formula; symmetry; theory; result
KMnSb; Cmcm; HSE; calculated direct gap Eg^dir 1.60 eV
K₃NbS₄; R3m; r²SCAN; magnetic moment per atom 0.00 μ_B/atom
stannite Cu₂ZnSiTe₄; I-42m; r2SCAN+rVV10; electron effective mass m* 0.23 m_e
KAsS2; Cc; rev-vdW-DF2; "density 2.59 g/cm3; energy relative to competing phases 23 meV atom⁻¹"